Simulation summary

We ran r²SCAN+rVV10 on a capacitor at V = 0 (film: wurtzite Al<sub>0.86</sub>B<sub>0.14</sub>N (0001), both electrodes: VN (111) with V termination) (thickness: 8 cation planes, alloy ordering: zigzag chains of the minority cation, electrodes: B1 VN strained to the film, domain state: single) (remark: not checked against measurements; an interface reacted) and found that its P<sub>⊥</sub>(mid-film)/P<sub>⊥</sub>(bulk) is 101 %.
We ran r²SCAN+rVV10 on the short-circuited Au/o-HfO<sub>2</sub>/Au heterostructure (polar Pca2_1 phase, all layers (111)-oriented) (film: 6 cation layers, single domain, electrodes: FCC Au strained to film, interfaces: abrupt, polarization reference: cubic fluorite) (remark: not checked against measurements; the electrode is strained by up to 7.7%; an electrode reconstructed) and found that its P<sub>⊥</sub>(mid-film)/P<sub>⊥</sub>(bulk) is 84 %.